Compound & Space group & Case & Method & Remark & Result & expt. \\
\hline
Zn7PbO8 & P3m1, trigonal & +4.5% biaxial strain in the (0001) plane, other dimensions held & r²SCAN & - & directional harmonic mean hole mass ⟨1/mh*⟩⁻¹ 1.953 m_e; energy relative to the unstrained structure 41.67 meV/atom; average of the two in-plane principal stresses (tension taken as positive) 10.51 GPa & - \\
Nb2BaLi2O7 & I4/mmm, tetragonal & on the lattice of Li2SrNb2O7 & WC & - & directional harmonic mean hole mass ⟨1/mh*⟩⁻¹ 1.387 m_e & - \\
rhombohedral LaAlO3 & R-3c & +2.4% shear strain between [1-100] and [11-20] & MGGAC & - & directional harmonic mean hole mass ⟨1/mh*⟩⁻¹ 1.525 m_e & - \\
MnC18N5H16O4 & P-1 & +1.5% uniaxial strain along [001] & mBEEF & doubtful & directional harmonic mean hole mass ⟨1/mh*⟩⁻¹ 1.452 m_e & - \\
ZrCu2BeS4 & I-42m, tetragonal & - & r²SCAN & doubtful & directional harmonic mean hole mass ⟨1/mh*⟩⁻¹ 1.163 m_e & - \\
C5FeO5 & C2/c, monoclinic & at 4 GPa & r2SCAN+D3(BJ) & doubtful & directional harmonic mean hole mass ⟨1/mh*⟩⁻¹ 5.239 m_e & - \\
PbBa2S3 & P-3m1, trigonal & - & r2SCAN+D3(BJ) & doubtful & directional harmonic mean hole mass ⟨1/mh*⟩⁻¹ 0.531 m_e & - \\
C26H16O2 & P21/c, monoclinic & +3% biaxial strain in the (010) plane, other dimensions held & r2SCAN+D3(BJ)-ATM & - & directional harmonic mean hole mass ⟨1/mh*⟩⁻¹ 2.430 m_e; energy relative to the unstrained structure 0.950 meV/atom; average of the two in-plane principal stresses (tension taken as positive) 0.438 GPa & - \\
krypton & Fm-3m, cubic & at 6 GPa & rVV10 & doubtful & directional harmonic mean hole mass ⟨1/mh*⟩⁻¹ 0.966 m_e & - \\
bismuth orthotantalate & I41/amd, tetragonal & - & MS0 & - & directional harmonic mean hole mass ⟨1/mh*⟩⁻¹ 0.710 m_e & - \\
YMgNaI6 & P312, trigonal & on the lattice of NaMgBiI6 & GGA-PBEsol & - & directional harmonic mean hole mass ⟨1/mh*⟩⁻¹ 0.887 m_e; GH 6.40 GPa; aggregate Young's modulus Y (VRH) 16.60 GPa; C11 27.76 GPa; C12 12.25 GPa & - \\
chalcopyrite-type zinc germanium diphosphide & - & -1.5% biaxial strain in the (110) plane, other dimensions held & r²SCAN & - & directional harmonic mean hole mass ⟨1/mh*⟩⁻¹ 0.230 m_e; energy relative to the unstrained structure 6.294 meV/atom; average of the two in-plane principal stresses (tension taken as positive) -3.405 GPa & unstrained ZnGeP2 (I-42d): hole mass 0.5 m_e (260 to 430 K, transport) \\
MgAgGaTe3 & Cm & - & GGA-PBEsol & doubtful: the gap is so narrow that the bands may be inverted & directional harmonic mean hole mass ⟨1/mh*⟩⁻¹ 0.550 m_e & - \\
GaZnF5 & Immm, orthorhombic & - & PBEsol+U & - & directional harmonic mean hole mass ⟨1/mh*⟩⁻¹ 1.753 m_e & - \\
C2H8AtN & C2/m, monoclinic & - & r2SCAN+D4 & - & directional harmonic mean hole mass ⟨1/mh*⟩⁻¹ 1.540 m_e & - \\
SiC2N4 & Pn-3m, cubic & - & GGA-PBEsol & doubtful & directional harmonic mean hole mass ⟨1/mh*⟩⁻¹ 0.866 m_e & - \\
AlNa2H5 & P4/mmm, tetragonal & - & LDA & - & directional harmonic mean hole mass ⟨1/mh*⟩⁻¹ 0.814 m_e & - \\
beta-tellurium(IV) oxide & - & -1.5% biaxial strain in the (001) plane & AK13 & - & directional harmonic mean hole mass ⟨1/mh*⟩⁻¹ 1.020 m_e & - \\
Pb2SrTe2Se & Immm, orthorhombic & - & GGA-PBEsol & - & directional harmonic mean hole mass ⟨1/mh*⟩⁻¹ 0.181 m_e; GH 23.26 GPa; aggregate Young's modulus Y (VRH) 59.41 GPa; ν_VRH 0.277; speed of sound (longitudinal, polycrystalline) 3.259 km/s & - \\
tetrafluorobenzene & P21/c, monoclinic & - & LDA & doubtful & directional harmonic mean hole mass ⟨1/mh*⟩⁻¹ 2.370 m_e & - \\
C8H12O4 & P-1 & - & BEEF-vdW & doubtful & directional harmonic mean hole mass ⟨1/mh*⟩⁻¹ 3.279 m_e & - \\
GeO2 & I4/m & - & r²SCAN & doubtful & directional harmonic mean hole mass ⟨1/mh*⟩⁻¹ 7.059 m_e & - \\
lead monoselenide & Cmcm, orthorhombic & - & r2SCAN+rVV10 & doubtful & directional harmonic mean hole mass ⟨1/mh*⟩⁻¹ 0.188 m_e & PbSe (halite, Fm-3m): hole mass 0.34 m_e \\
La2C2N4O & C2/c & - & GGA-PBEsol & doubtful & directional harmonic mean hole mass ⟨1/mh*⟩⁻¹ 1.567 m_e & - \\
Mg2Zn6SeSTe6 & Cm & on the lattice of Cd2Zn6SeSTe6 & GGA-PBEsol & - & directional harmonic mean hole mass ⟨1/mh*⟩⁻¹ 0.230 m_e & - \\
La2Te2S & R-3m, rhombohedral & -1.5% biaxial strain in the (0001) plane & r2SCAN+D4 & - & directional harmonic mean hole mass ⟨1/mh*⟩⁻¹ 0.643 m_e; energy relative to the unstrained structure 3.380 meV/atom; average of the two in-plane principal stresses (tension taken as positive) -1.004 GPa & - \\
C10H24P2O4 & C2/m & at 2 GPa & rVV10 & doubtful & directional harmonic mean hole mass ⟨1/mh*⟩⁻¹ 2.560 m_e & - \\
C5H4N2O3Se2 & P-1, triclinic & - & rVV10 & doubtful & directional harmonic mean hole mass ⟨1/mh*⟩⁻¹ 2.386 m_e & - \\
PdNiRb2Cs2Se4 & Pmm2, orthorhombic & - & GGA-PBEsol & doubtful & directional harmonic mean hole mass ⟨1/mh*⟩⁻¹ 1.996 m_e & - \\
CuLu3O6 & P-1, triclinic & -1.5% uniaxial strain along [010] & r²SCAN & doubtful & directional harmonic mean hole mass ⟨1/mh*⟩⁻¹ 1.273 m_e & - \\
AlInCu2S2Se2 & P1, triclinic & - & r²SCAN & - & directional harmonic mean hole mass ⟨1/mh*⟩⁻¹ 0.507 m_e & - \\
Si20H46N2O2Zn2 & P-1, triclinic & - & r2SCAN+D3(BJ) & doubtful & directional harmonic mean hole mass ⟨1/mh*⟩⁻¹ 1.592 m_e & - \\